Simulation summary

Within r2SCAN+rVV10, polar orthorhombic (Pca21) Hf0.25Zr0.75O2 with Y on 6.25% of the cation sites and compensating vacancies on 1.56% of the O sites (stress-free, one quasi-random Zr23Hf7Y2O63 cell, single domain, axis 1 the long one and 3 along the polarization as counted from fluorite) (remark: not checked against measurements) is found to have a piezoelectric stress coefficient e33 of -1.48 C/m2, a piezoelectric stress coefficient e31 of -1.29 C/m2, a piezoelectric stress coefficient e32 of -1.69 C/m2, a piezoelectric stress coefficient e15 of -0.18 C/m2 and a piezoelectric stress coefficient e24 of 0.67 C/m2. Within HSE06, Y,P-codoped polar orthorhombic Hf0.5Zr0.5O2 (Pca2₁) with 6.25% Y and 6.25% P on the cation sites (fully relaxed (zero stress), one Hf14Zr14Y2P2O64 SQS realization, single ferroelectric domain, Voigt axes 1 ∥ long lattice vector and 3 ∥ P counted from fluorite) (remark: not checked against measurements; functionals disagree widely) is found to have a piezoelectric stress coefficient e33 of -1.08 C/m2. Within r2SCAN+rVV10, polar orthorhombic (Pca21) ZrO2 with Sc on 12.5% of the cation sites and compensating vacancies on 3.12% of the O sites ((111) film at 0% biaxial strain, one quasi-random Zr28Sc4O62 cell, single domain, axis 1 the long one and 3 along the polarization as counted from fluorite) (remark: not checked against measurements; the polar phase is strongly distorted; functionals disagree widely) is found to have a piezoelectric stress coefficient e33 of -0.13 C/m2. Within r2SCAN+rVV10, polar Pca2₁ ZrO2 containing Ho on 18.8% of cation sites together with compensating O-site vacancies on 4.69% of O sites (fully relaxed (zero stress), one Zr26Ho6O61 SQS realization, single ferroelectric domain, Voigt axes 1 ∥ long lattice vector and 3 ∥ P counted from fluorite) (remark: not checked against measurements; the polar phase is strongly distorted; a more distorted form of the stress-free polar phase is lower) is found to have a piezoelectric stress coefficient e33 of -0.09 C/m2, a piezoelectric stress coefficient e31 of 1.01 C/m2, a piezoelectric stress coefficient e32 of -0.25 C/m2, a piezoelectric stress coefficient e15 of 0.25 C/m2 and a piezoelectric stress coefficient e24 of 0.84 C/m2. Mg,Mo-codoped polar orthorhombic HfO2 (Pca2₁) with 6.25% Mg and 6.25% Mo on the cation sites (fully relaxed (zero stress), one Hf28Mg2Mo2O64 SQS realization, single ferroelectric domain, Voigt axes 1 ∥ long lattice vector and 3 ∥ P counted from fluorite) was studied in PBEsol (remark: not checked against measurements), where its piezoelectric stress coefficient e33 equals -1.46 C/m2, its piezoelectric stress coefficient e31 equals -2.21 C/m2, its piezoelectric stress coefficient e32 equals -1.54 C/m2, its piezoelectric stress coefficient e15 equals -0.33 C/m2 and its piezoelectric stress coefficient e24 equals 0.73 C/m2. silicon-doped wurtzite Zn0.67Mg0.33O (2.08% of the cation sites) with 2.08% compensating cation vacancies (zero stress, single Zn30Mg16SiO48 SQS, monodomain state) was studied in PBEsol (remark: not checked against measurements), where its piezoelectric stress coefficient e33 equals 1.41 C/m2, its piezoelectric stress coefficient e31 equals -0.62 C/m2, its piezoelectric stress coefficient e15 equals -0.45 C/m2 and its substrate-clamped piezoelectric coefficient (e31,f) equals -1.37 C/m2. Within r2SCAN, Pca21 HfO2 with S replacing 1.56% of the anions (zero stress, Hf32O63S supercell, single domain, axis 1 ∥ long axis, axis 3 ∥ P (fluorite reference)) (remark: not checked against measurements) is found to have a piezoelectric stress coefficient e33 of -1.39 C/m2, a piezoelectric stress coefficient e31 of -1.81 C/m2, a piezoelectric stress coefficient e32 of -1.51 C/m2, a piezoelectric stress coefficient e15 of -0.29 C/m2 and a piezoelectric stress coefficient e24 of 0.66 C/m2. polar Pca2₁ HfO2 with cation-site Y and anion-site F fractions of 3.12% and 1.56% respectively (fully relaxed (zero stress), one Hf31YO63F SQS realization, single ferroelectric domain, Voigt axes 1 ∥ long lattice vector and 3 ∥ P counted from fluorite) was studied in r2SCAN (remark: not checked against measurements), where its piezoelectric stress coefficient e33 equals -1.26 C/m2, its piezoelectric stress coefficient e31 equals -1.79 C/m2, its piezoelectric stress coefficient e32 equals -1.44 C/m2, its piezoelectric stress coefficient e15 equals -0.29 C/m2 and its piezoelectric stress coefficient e24 equals 0.62 C/m2. Within LDA, wurtzite GaN with Lu on 33.3% of the cation sites ((0001) film at +2% biaxial strain, one quasi-random Ga32Lu16N48 cell, single domain) (remark: not checked against measurements) is found to have a piezoelectric stress coefficient e33 of 2.41 C/m2, a piezoelectric stress coefficient e31 of -0.55 C/m2, a piezoelectric stress coefficient e15 of -0.19 C/m2 and a substrate-clamped piezoelectric coefficient (e31,f) of -2.00 C/m2. polar orthorhombic (space group No. 29) HfO2 with Sr on 3.12% of cation sites, compensating V_O on 1.56% and uncompensated V_O on 3.12% of O sites (fully relaxed (zero stress), one Hf31SrO61 SQS realization, single ferroelectric domain, Voigt axes 1 ∥ long lattice vector and 3 ∥ P counted from fluorite) was studied in PBEsol (remark: not checked against measurements), where its piezoelectric stress coefficient e33 equals -1.47 C/m2, its piezoelectric stress coefficient e31 equals -1.27 C/m2, its piezoelectric stress coefficient e32 equals -1.36 C/m2, its piezoelectric stress coefficient e15 equals -0.20 C/m2 and its piezoelectric stress coefficient e24 equals 0.58 C/m2. Within r2SCAN, polar orthorhombic (Pca21) HfO2 with Ca on 3.12% of the cation sites, compensating vacancies on 1.56% of the O sites and uncompensated vacancies on 3.12% of the O sites (stress-free, one quasi-random Hf31CaO61 cell, single domain, axis 1 the long one and 3 along the polarization as counted from fluorite) (remark: not checked against measurements) is found to have a piezoelectric stress coefficient e33 of -1.34 C/m2, a piezoelectric stress coefficient e31 of -1.50 C/m2, a piezoelectric stress coefficient e32 of -1.33 C/m2, a piezoelectric stress coefficient e15 of -0.25 C/m2 and a piezoelectric stress coefficient e24 of 0.55 C/m2. Within HSE06, polar orthorhombic (Pca21) Hf0.5Zr0.5O2 with Ba on 3.12% of the cation sites and W on 3.12% of the cation sites (stress-free, one quasi-random Hf15Zr15BaWO64 cell, single domain, axis 1 the long one and 3 along the polarization as counted from fluorite) (remark: not checked against measurements) is found to have a piezoelectric stress coefficient e33 of -2.05 C/m2, a piezoelectric stress coefficient e31 of -3.79 C/m2, a piezoelectric stress coefficient e32 of -2.05 C/m2, a piezoelectric stress coefficient e15 of -0.55 C/m2 and a piezoelectric stress coefficient e24 of 0.54 C/m2. polar Pca2₁ Hf0.5Zr0.5O2 containing Ho on 18.8% of cation sites together with compensating O-site vacancies on 4.69% of O sites (fully relaxed (zero stress), one Hf13Zr13Ho6O61 SQS realization, single ferroelectric domain, Voigt axes 1 ∥ long lattice vector and 3 ∥ P counted from fluorite) was studied in HSE06 (remark: not checked against measurements; the polar phase is strongly distorted; a more distorted form of the stress-free polar phase is lower; functionals disagree widely), where its piezoelectric stress coefficient e33 equals -0.21 C/m2.